First-principles data

* HfSiSe (P4/nmm), (100) surface, 7.2 Å film: PBEsol surface energy 1.69 J/m^2
* (010) Cd4CaSrSb4 surface (#12), film 4.7 angstroms in thickness: PET-MAD-S 1.6 (machine-learned potential) surface energy 0.52 J/m^2